Computed values

When AgIn2SbS2 [I-4m2] is calculated with TASK, the hole effective mass mh* harmonically averaged over directions is 0.174 mₑ.
We ran r2SCAN+SOC on Zr3WN4 [Pmm2] and found that its electronic density of states near the Fermi level (within about 0.2 eV) is 0.380 states/eV per atom.
When ordered LiGe2Sb2.5As0.5 [Cm] is calculated with optB88-vdW (remark: doubtful: it includes the strain energy of another functional's geometry), the heat of formation is 0.0 eV atom⁻¹.
We ran r2SCAN on the Rb-K-Au-Bi compound Rb2KAu3Bi2 [R-3m] (at 1 GPa) and found that its lowest optical-branch frequency at the BZ center (negative for an imaginary mode) is 23.28 cm^-1, its direction-averaged optical dielectric constant is 9.879 and its static refractive index n(0) averaged over directions is 3.143.